{"compound": "RhPdCu6", "space_group": "P4/mmm, No. 123", "system": "on the lattice of RhNiCu6", "method": "GAM", "remark": "doubtful", "density of states within about 0.2 eV of the Fermi energy [states/eV per atom]": 0.616}
{"compound": "BAl4N2As3", "space_group": "I-4m2", "method": "PET-OMAD-S (machine-learned potential)", "remark": "without LO-TO splitting", "highest optical phonon frequency at Γ [cm-1]": 632}
{"compound": "Ag2CuSbSe4", "space_group": "I-42m, No. 121", "method": "rMS-RPBEl", "remark": "doubtful: it includes the strain energy of another functional's geometry", "heat of formation [eV/atom]": -0.04}
{"compound": "AcAgOSe", "space_group": "P4/nmm, No. 129", "system": "+0.5% biaxial strain in the (110) plane", "method": "hybrid DFT (HSE06)", "computed minimum direct band gap [eV]": 1.953}
{"compound": "Nb4CuAl", "space_group": "I422", "method": "hybrid DFT (HSE06)", "remark": "without LO-TO splitting", "highest optical phonon frequency at Γ [cm-1]": 407}
{"compound": "BaCa3Zn4Ge4", "space_group": "C2/m, No. 12", "system": "-0.8% uniaxial strain along [001]", "method": "DFT-PBEsol", "density of states within about 0.4 eV of the Fermi energy [states/eV per atom]": 0.258, "total energy per atom referenced to zero strain [meV per atom]": 0.533, "uniaxial stress σ (positive in tension) [GPa]": -0.999}
{"compound": "CoGe", "space_group": "Pnma", "system": "-2% biaxial strain in the (010) plane", "method": "PET-OMAD-S (machine-learned potential)", "V/N [A^3/atom]": 12.7}
{"compound": "InGa2TeSe2", "space_group": "P3m1", "system": "+1.2% biaxial strain in the (0001) plane", "method": "rVV10", "frequency of the lowest Γ-point optical mode (negative values denote imaginary frequencies) [cm-1]": 15.99}
{"compound": "MgPd2Cu", "space_group": "P4/mmm, No. 123", "method": "PET-OMAD-S (machine-learned potential)", "remark": "doubtful: it relaxed to a cell whose proportions differ from the given one's by over 8%", "frequency of the lowest Γ-point optical mode (negative values denote imaginary frequencies) [cm-1]": 114.2}
{"compound": "LaFClI", "space_group": "R3m, No. 160", "method": "r²SCAN+D3(BJ)", "remark": "doubtful", "electron band mass [mₑ]": 3.78}
{"compound": "Sc3AlC", "space_group": "P63/mmc", "method": "HSE12", "V/N [A^3/atom]": 18.8}
{"compound": "Mg2NiN2", "space_group": "C2/m, No. 12", "method": "DFT (r2SCAN)", "density of states within about 0.2 eV of the Fermi energy [states/eV per atom]": 0.133}
{"compound": "TaCoCu4", "space_group": "F-43m, No. 216", "method": "DFT (r2SCAN)", "remark": "doubtful: a missing or small moment may come from starting with too little spin, or none", "frequency of the lowest Γ-point optical mode (negative values denote imaginary frequencies) [cm-1]": 81.31}
{"compound": "orthorhombic CuGeO3", "system": "-0.5% uniaxial strain along [010]", "method": "HSE06+D3(BJ)", "remark": "not the ground state", "magnetic moment [μB per atom]": 0.20}
{"compound": "Y2CuZn", "space_group": "P4/mmm", "method": "DFT (r2SCAN)", "V/N [A^3/atom]": 21.7}
{"compound": "NaK2OCl", "space_group": "P4/mbm", "method": "DFT (r2SCAN)", "remark": "doubtful", "Debye characteristic temperature from elastic data [K]": 322.4}